Calculations on Ge$_{3}$S$_{2}$SeTe$_{3}$ (R3) (on the lattice of Hf3S2SeTe3) with r2SCAN+rVV10 (remark: without LO-TO splitting) yield a maximum zone-center phonon frequency (no LO-TO splitting) of 262 cm⁻¹.